First-principles data

Compound & Symmetry & Functional & Remark & Configurational energy (I-42d ordering taken as zero) [meV/atom] \\
\hline
Ga2SiSe & Pmm2 & HSEsol & doubtful: it includes the strain energy of another functional's geometry & 7.942 \\